Simulation summary

Crystal, Case, Method, Remark, "sum of the lowest formation energy and the long-range migration barrier, charge +1 [eV]"
interstitial hydrogen in amorphous InGaZnO₄, "number of atoms: 168, sample index: 6, Fermi level: CBM, reference: ½H₂", DD-PBE0, "a learned potential made the glass; the activation energy is too high, to judge by measurements", 0.75